DFT results

compound	space group	case	functional	result	lab value
tin monoxide (SnO)	No. 36	pressure: 2 GPa	LDA	orientationally averaged effective hole mass (harmonic average) 0.917 m0	-
Ba4CaO5	No. 139	-	PBE	CBM effective mass 0.52 m0	-
w-aluminum nitride	-	under +3.6% shear between [0001] and [1-100]	PBE	computed bandgap energy 3.99 eV	unstrained AlN (wurtzite, P63mc): band gap = 6.0 eV (300 K)
L12 PdCu3	-	biaxially strained by +2% in the (111) plane, cell otherwise fixed	PBEsol	DOS near E_F (about ±0.2 eV) 0.381 states/eV per atom; average v_F 6.246 10⁵ m/s; strain energy 11.79 meV per atom; ⟨σ_∥⟩ (tension positive) 7.240 GPa	-
K6SbBi	P-6m2	-	PET-MAD-S 1.6 (machine-learned potential)	E_form -0.56 eV/atom	-
ScPb2BiO6	No. 123	-	PBE0	computed bandgap energy 1.68 eV	-
Al8Se5S3	No. 6	(001)-plane biaxial strain: +2.4%	GLLB-SC	computed bandgap energy 2.04 eV	-
gamma′-Fe3PdN	-	-	PBE	volume per atom 11.6 Å³/atom	-
In3GaP3As	No. 46	-	PBE	energy per atom referenced to the Pm atomic arrangement -6.466 meV per atom	-
2H-WSe2	P63/mmc	+1% biaxial strain in the (0001) plane	HSE06@PBE	computed bandgap energy 1.25 eV	unstrained WSe2 (P63/mmc): band gap = 1.2 eV (indirect)
TaRuCN	No. 174	-	PET-OMat-S (machine-learned potential)	volume per atom 11.3 Å³/atom	-
AuSbSSe	No. 160	-	PBE+D3(BJ)	density 8.164 g/cm³; nearest-neighbor distance averaged over all atoms 2.670 Å; a-axis lattice constant 3.779 Å; c-axis lattice parameter 21.20 Å; ⟨d_NN⟩ (Sb site, 4-fold coordination) 2.813 Å	-